crystal	symmetry	theory	remark	directionally averaged hole effective mass (harmonic mean) [m0]
tetragonal ordered Sr$_{0.8}$Ba$_{0.2}$S	I4/mmm, #139	rSCAN	-	0.574
LiLaRhSb	F-43m	r2SCAN meta-GGA	-	0.274
tetragonal La1 Lu1 O8 V2	I$\bar{4}$m2, #119	HISS	doubtful	1.461
tetragonal Ag1 I2 K2 O1 Rb1	I4mm, #107	N12	doubtful	3.245
orthorhombic C6 Si5 Sn1	Pmm2, #25	r2SCAN+rVV10	-	0.587
Li2In2SeS3	C2	optB88-vdW	-	0.573
rhombohedral Cl3 In1 Tl1	R3, #146	DFT-LDA	-	1.115
BaCa2PBi	P4mm	vdW-DF3-opt2	doubtful	0.822
MgZn4STe4	I-4	LDA+U	-	0.293
tetragonal Na3 S4 Ta1	I$\bar{4}$2m, #121	vdW-DF-cx	doubtful	2.232
CuHg2AlTeS3	P1	BEEF-vdW	doubtful: the gap is so narrow that the bands may be inverted	0.400
rhombohedral Be2 Se3 Te1 Zn2	R3m, #160	mTASK	-	0.332
rhombohedral ordered Sr$_{0.5}$Ca$_{0.5}$O	R$\bar{3}$m, #166	r2SCAN meta-GGA	-	0.890
monoclinic Mg1 Pb2 Sn3 Te6	C2/m, #12	DFT (PBEsol)	-	0.136
trigonal Al4 B1 Ga3 N8	P3m1, #156	mTASK	-	0.686
triclinic Ba3 O4 S5 Sc2 Zr1	P1, #1	HSE06 hybrid DFT	-	0.849